one-layer CuYP2Se6 sheet adopting the CuInP2S6 structure, uniform polarization reversal at fixed lattice, starting with the dipole pointing up, s is the path length over all atoms; r²SCAN+rVV10 (remark: not checked against measurements); ΔE at s = 0.23 Å: 8.6 meV per 10-atom cell; ΔE at s = 0.48 Å: 27.3 meV per 10-atom cell; ΔE at s = 0.69 Å: 36.4 meV per 10-atom cell; ΔE at s = 1.04 Å: 17.3 meV per 10-atom cell; ΔE at s = 1.5 Å: -3.4 meV per 10-atom cell; ΔE at s = 1.8 Å: -3.6 meV per 10-atom cell